HSE06 gives the (100) surface of Sr2BeP2 (Cmc21) (5.9 Å film) a calculated VBM–CBM gap of 1.5 eV.
MGGAC gives La2Zn2SiGe (C2/m) a calculated VBM–CBM gap of 0.0 eV.
In the lab, bulk LaTiO3 (phase not stated) shows a band gap of 0.2 eV (antiferromagnetic insulating state, below 125 K). HISS+SOC predicts that the (0 0 1) face of lanthanum titanium trioxide (LaTiO3) (C2/m, no. 12) (11.7 Å film) has a calculated VBM–CBM gap of 0.2 eV.
HSE06 predicts that the (1 1 0) face of ordered InP0.5As0.5 (Pmn2_1, no. 31) (8.2 Å film) has a calculated VBM–CBM gap of 1.3 eV.